| Crystal | Symmetry | Functional | Flatness of the crystal's equilibrium form |
|---|---|---|---|
| YBiO$_3$ | R3c, rhombohedral | r²SCAN+rVV10 | 1 |